Formula & Symmetry & Functional & Formation energy [eV per atom] \\
\hline
AlSc2B2 & Cmmm & r2SCAN & -0.69 \\
ZnSO3 & Pnma & r2SCAN & -1.36 \\
TbFe2Al10 & Cmcm & r2SCAN & -0.31 \\
PbK2O2 & P-1 & r2SCAN+rVV10 & -1.44 \\
LaMgAl3 & I-4m2 & r2SCAN & -0.36 \\
SnTe5 & C2 & r2SCAN+rVV10 & -0.04 \\
Cs3P7 & P41 & r2SCAN & -0.56 \\
Rb3NbO8 & I-42m & r2SCANh & -1.51 \\
PbBrCl & Pnma & r2SCAN+rVV10 & -1.28 \\
TiMgLi2O4 & I-4m2 & HSE06 & -2.74 \\
Ga4RhNi3 & P4/mmm & PBEsol & -0.47 \\
MoTi3N4 & Pm-3m & r2SCAN & -1.50 \\
PdSrAs & P63/mmc & r2SCAN & -1.08 \\
CsPt4O8 & R-3m & HSE06 & -0.58 \\
Sb2SiTe4 & R-3m & vdW-DF-cx & -0.03 \\
AgScSe2 & P-3m1 & r2SCAN & -1.28 \\
SnIn2ZnP4 & I-4 & r2SCAN+rVV10 & -0.30 \\
NbInO4 & P2/c & HSE06+D3 & -2.34 \\
Zn3PtSr3 & C2/m & r2SCAN & -0.45 \\
Ho2Ga3Si & P6/mmm & r2SCAN & -0.75 \\
CuErLi2Br6 & C2 & PBEsol & -1.39 \\
Bi2AuZr6 & P-62m & r2SCAN & -0.46 \\
Ga2Fe3Mn3 & P-4m2 & r2SCAN & -0.10 \\
Al2Co15Ce2 & R-3m & r2SCAN & -0.11 \\